Simulation summary

[PBE] CuSe2 [Pa-3], S substituting for Se, 12.5% S (remark: doubtful): change in volume per atom = -1.938 %
[r²SCAN] Li3NbS4 [P-43m], substitutional As impurity at the S site (AsS), 6.25% As (remark: doubtful): change in volume per atom = 0.578 %
[PBEsol] W3MoO12 [P4], substitutional Nb impurity at the W site (NbW) (site 2 of 3), 1 in 6 (remark: doubtful): change in volume per atom = 3.978 %
[PBEsol] ZnIn2 [I4/mcm], substitutional Cd impurity at the Zn site (CdZn), 25% Cd: change in volume per atom = 3.544 %
[PBEsol] CuGaI4 [I-4], substitutional Cd impurity at the Cu site (CdCu), 1 in 5 (remark: doubtful): change in volume per atom = 0.542 %
[PBEsol] Be4ReGa [F-43m], substitutional Cd impurity at the Ga site (CdGa), 1 in 4 (remark: doubtful): change in volume per atom = 2.322 %
[r²SCAN] Rb2SiF6 [Fm-3m], substitutional Cl impurity at the F site (ClF), 1 in 24: change in volume per atom = 3.385 %
[PBEsol] Rh3Te2 [Cmcm], substitutional Br impurity at the Te site (BrTe) (7-fold site), 25% Br: change in volume per atom = -1.310 %
[r²SCAN] HfWO5 [Pm], Cl substituting for O (site 5 of 5), 1 in 20 (remark: doubtful): change in volume per atom = 4.047 %